DFT results

SrPd$_{2}$In [Pmmn, no. 59] / SevenNet-l3i5 (machine-learned potential) / shear modulus (Hill average) 16.52 GPa / Young's modulus (Hill average) 44.23 GPa / energy relative to the P63/mmc structure -4.19 meV/atom / Poisson's ratio (Hill average) 0.339 / longitudinal speed of sound in a polycrystal 3.070 km/s / transverse speed of sound in a polycrystal 1.515 km/s
FeIr$_{3}$ [Pm$\bar{3}$m, no. 221], fixed UIr$_{3}$ cell / PET-OMat-S (machine-learned potential) / shear modulus (Hill average) 85.98 GPa / Young's modulus (Hill average) 147.5 GPa / elastic constant C11 122.3 GPa / elastic constant C12 -3.69 GPa / elastic constant C44 105.9 GPa / Poisson's ratio (Hill average) -0.142
TaPd$_{6}$Al [P4/mmm, no. 123] / EAM (force field) / shear modulus (Hill average) 21.61 GPa / Young's modulus (Hill average) 61.85 GPa / elastic constant C11 158.1 GPa / elastic constant C12 156.6 GPa / elastic constant C13 140.0 GPa / elastic constant C33 163.4 GPa
BaPtSn [P213] / PET-OMat-S (machine-learned potential) / shear modulus (Hill average) 14.12 GPa / Young's modulus (Hill average) 38.89 GPa / elastic constant C11 70.35 GPa / elastic constant C12 44.01 GPa / elastic constant C44 14.79 GPa / Poisson's ratio (Hill average) 0.377
Zn$_{2}$Ge$_{3}$O$_{8}$ [C2/m, no. 12] / DFT-PBEsol / shear modulus (Hill average) 47.46 GPa / Young's modulus (Hill average) 129.7 GPa / Poisson's ratio (Hill average) 0.366 / longitudinal speed of sound in a polycrystal 6.208 km/s / transverse speed of sound in a polycrystal 2.854 km/s
ordered AlP$_{0.25}$As$_{0.75}$ [Amm2, no. 38], fixed Ga$_{4}$PAs$_{3}$ cell / DFT-r2SCAN / shear modulus (Hill average) 46.98 GPa / Young's modulus (Hill average) 118.4 GPa / Poisson's ratio (Hill average) 0.260 / longitudinal speed of sound in a polycrystal 6.511 km/s / transverse speed of sound in a polycrystal 3.708 km/s
Eu$_{2}$CuAu$_{3}$Si$_{4}$ [C222, no. 21] / PET-OMat-S (machine-learned potential) / shear modulus (Hill average) 45.41 GPa / Young's modulus (Hill average) 117.6 GPa / Poisson's ratio (Hill average) 0.295 / longitudinal speed of sound in a polycrystal 4.069 km/s / transverse speed of sound in a polycrystal 2.195 km/s / elastic Debye temperature 274.0 K
WNi$_{7}$ [P$\bar{6}$m2, no. 187] / DFT-PBEsol / shear modulus (Hill average) 97.77 GPa / Young's modulus (Hill average) 259.8 GPa / elastic constant C11 405.6 GPa / elastic constant C12 193.3 GPa / elastic constant C13 157.8 GPa / elastic constant C33 444.0 GPa
NaVN2 [Fd-3m] / SG4 / shear modulus (Hill average) 17.88 GPa / Young's modulus (Hill average) 50.86 GPa / elastic constant C11 122.0 GPa / elastic constant C12 102.9 GPa / elastic constant C44 27.18 GPa
Ba$_{2}$NiCu$_{3}$Si$_{2}$ [P3m1, no. 156] / MACE-MPA-0 (machine-learned potential) / shear modulus (Hill average) 24.63 GPa / Young's modulus (Hill average) 63.96 GPa / elastic constant C11 146.3 GPa / elastic constant C12 51.73 GPa / elastic constant C13 14.20 GPa / elastic constant C33 69.46 GPa
AgBGe$_{4}$N$_{4}$ [P$\bar{4}$3m, no. 215] / PET-OMAD-S (machine-learned potential) (remark: doubtful: the cell is unstable against strain in DFT) / shear modulus (Hill average) 2.85 GPa / Young's modulus (Hill average) 8.33 GPa / elastic constant C11 35.07 GPa / elastic constant C12 32.58 GPa / elastic constant C44 4.91 GPa / Poisson's ratio (Hill average) 0.459
Ga$_{3}$AlAsBi$_{3}$ [Pmm2, no. 25], fixed Ga$_{3}$AlPBi$_{3}$ cell / DFT-PBEsol / shear modulus (Hill average) 23.75 GPa / Young's modulus (Hill average) 62.13 GPa / Poisson's ratio (Hill average) 0.308 / longitudinal speed of sound in a polycrystal 3.537 km/s / transverse speed of sound in a polycrystal 1.863 km/s / elastic Debye temperature 203.2 K